Within r2SCAN+rVV10, one Ne atom in amorphous phase of Si3N4 (at one cell's bottleneck, in a ring of 5 Si and 5 N atoms, centred 1.28 Å from the nearest atom of the undisturbed glass, closest contact Ne to Si 2.08 Å) (remark: a learned potential made the glass; bonds of the glass change) is found to have a hop length of 4.8 Å, a maximum net displacement of a glass atom in the jump over the barrier of 0.3 Å, an E_m of that single hop from its higher-energy site (coarser settings) of 2.57 eV and a barrier height of that single hop above the lower of its two minima, at coarser numerical settings of 3.28 eV.
Within r2SCAN+rVV10, one Ar atom in Si42C10O64 model of amorphous silicon oxycarbide containing 9 at.% carbon and no hydrogen (at one cell's bottleneck, in a ring of 12 Si, 1 C and 11 O atoms, centred 2.79 Å from the nearest atom of the undisturbed glass, closest contact Ar to O 2.88 Å) (remark: the glass is a bond-switching model; the top is approximate, as no saddle converged) is found to have a hop length of 6.6 Å, a maximum net displacement of a glass atom in the jump over the barrier of 0.0 Å, an E_m of that single hop from its higher-energy site (coarser settings) of 0.20 eV and a barrier height of that single hop above the lower of its two minima, at coarser numerical settings of 0.23 eV.
One N2 molecule in SiBCN glass (H atomic fraction 8%, model stoichiometry Si28B24N54C8H10) (at one cell's bottleneck, in a ring of 3 Si, 2 B, 1 C and 4 N atoms, centred 1.17 Å from the nearest atom of the undisturbed glass, closest contact N to N 2.26 Å) was studied in r2SCAN+rVV10 (remark: the glass is a bond-switching model; for the intact gas, which may also react with the glass; counted from a lower form of the glass), where its hop length equals 6.7 Å, its maximum net displacement of a glass atom in the jump over the barrier equals 0.7 Å, its E_m of that single hop from its higher-energy site (coarser settings) equals 3.03 eV and its barrier height of that single hop above the lower of its two minima, at coarser numerical settings equals 4.29 eV.
Within r2SCAN+rVV10, one CO2 molecule in bond-switch-generated a-SiO2 of normal density (at one cell's bottleneck, in a ring of 7 Si and 7 O atoms, centred 2.42 Å from the nearest atom of the undisturbed glass, closest contact C to O 2.55 Å) (remark: the glass is a bond-switching model) is found to have a hop length of 2.2 Å, a maximum net displacement of a glass atom in the jump over the barrier of 0.3 Å, an E_m of that single hop from its higher-energy site (coarser settings) of 0.15 eV and a barrier height of that single hop above the lower of its two minima, at coarser numerical settings of 0.21 eV.
One Ne atom in hydrogenated amorphous SiC with 42 atomic percent hydrogen (simulated as Si40C44H60) (at one cell's bottleneck, in a ring of 11 Si and 11 C atoms, centred 1.62 Å from the nearest atom of the undisturbed glass, closest contact Ne to H 2.01 Å) was studied in r2SCAN+rVV10 (remark: the glass is a bond-switching model), where its hop length equals 3.0 Å, its maximum net displacement of a glass atom in the jump over the barrier equals 0.6 Å, its E_m of that single hop from its higher-energy site (coarser settings) equals 0.13 eV and its barrier height of that single hop above the lower of its two minima, at coarser numerical settings equals 0.66 eV.
Within r2SCAN+rVV10, one Xe atom in hydrogenated amorphous silicon nitride (SiN:H) with 20% H (modelled as Si44N62H26) (at one cell's bottleneck, in a ring of 9 Si and 9 N atoms, centred 1.68 Å from the nearest atom of the undisturbed glass, closest contact Xe to H 2.42 Å) (remark: the glass is a bond-switching model) is found to have a hop length of 5.0 Å, a maximum net displacement of a glass atom in the jump over the barrier of 0.8 Å, an E_m of that single hop from its higher-energy site (coarser settings) of 0.27 eV and a barrier height of that single hop above the lower of its two minima, at coarser numerical settings of 3.73 eV.
Within r2SCAN+rVV10, one HCl molecule in amorphous phase of Si4O5N2 (at one cell's bottleneck, in a ring of 8 Si, 4 N and 4 O atoms, centred 1.86 Å from the nearest atom of the undisturbed glass, closest contact H to O 2.03 Å) (remark: a learned potential made the glass; for the intact gas, which may also react with the glass) is found to have a hop length of 5.0 Å, a maximum net displacement of a glass atom in the jump over the barrier of 0.4 Å, an E_m of that single hop from its higher-energy site (coarser settings) of 1.82 eV and a barrier height of that single hop above the lower of its two minima, at coarser numerical settings of 3.16 eV.
One Kr atom in amorphous AlN (at one cell's bottleneck, centred 1.99 Å from the nearest atom of the undisturbed glass, closest contact Kr to Al 2.35 Å) was studied in r2SCAN+rVV10 (remark: a learned potential made the glass; bonds of the glass change; a lower path may be missing), where its hop length equals 1.1 Å, its maximum net displacement of a glass atom in the jump over the barrier equals 1.0 Å, its E_m of that single hop from its higher-energy site (coarser settings) equals 0.25 eV and its barrier height of that single hop above the lower of its two minima, at coarser numerical settings equals 0.43 eV.